[RPBE//r2SCAN+rVV10] initially bare rutile TiO2(110), after replacing 2.6 O per nm² by S, in-plane supercell area: 1.15 nm2 (remark: sensitive to the slab's thickness): ΔV_vac relative to the unmodified surface, referenced to the bulk-like potential in the slab interior = 0.30 eV
[rev-vdW-DF2//r2SCAN+rVV10] restructured hydroxylated hexagonal La2O3(0001) carrying OH, following ligand exchange of 2.5 OH nm⁻² for Br, in-plane supercell area: 1.20 nm2 (remark: a rebuilt layer, which a real surface needn't reach): ΔV_vac relative to the unmodified surface, referenced to the bulk-like potential in the slab interior = 1.24 eV
[HSE06//r2SCAN+rVV10] clean p(2×2)-reconstructed Si(100) surface with asymmetric (buckled) dimers after uptake of 1.7 S atoms/nm², in-plane supercell area: 1.18 nm2 (remark: r2SCAN+rVV10 missed its lab check on level shifts): ΔV_vac relative to the unmodified surface, referenced to the bulk-like potential in the slab interior = 0.14 eV
[RPBE//r2SCAN+rVV10] initially bare GaN(10-10) surface at HBr coverage of 2.0 nm⁻², in-plane supercell area: 0.99 nm2: ΔV_vac relative to the unmodified surface, referenced to the bulk-like potential in the slab interior = 0.77 eV
[rev-vdW-DF2//r2SCAN+rVV10] initially clean bixbyite In2O3(111) with 6.8 adsorbed H atoms per nm², in-plane supercell area: 1.78 nm2 (remark: a rebuilt layer, which a real surface needn't reach; electrons probably enter the slab's conduction band, so it's sensitive to the cell and method): ΔV_vac relative to the unmodified surface, referenced to the bulk-like potential in the slab interior = -1.21 eV
[r2SCAN+rVV10] initially bare rutile SnO2(110), after replacing 0.8 O per nm² by 2 Br each, 1.29 nm² cell (remark: sensitive to the slab's thickness): ΔV_vac relative to the unmodified surface, referenced to the bulk-like potential in the slab interior = 0.07 eV
[rev-vdW-DF2//r2SCAN+rVV10] initially bare α-Al2O3(1-102), after replacing 1.6 O per nm² by 2 Cl each, 1.22 nm² cell (remark: a rebuilt layer, which a real surface needn't reach): ΔV_vac relative to the unmodified surface, referenced to the bulk-like potential in the slab interior = 0.90 eV
[HSE06//r2SCAN+rVV10] 4H-SiC(000-1), with one H on each top C atom, after replacing 12.2 H per nm² by F, 0.98 nm² cell (remark: a rebuilt layer, which a real surface needn't reach; on the hexagonally stacked one of this polytype's two terraces; r2SCAN+rVV10 missed its lab check on level shifts): ΔV_vac relative to the unmodified surface, referenced to the bulk-like potential in the slab interior = 4.55 eV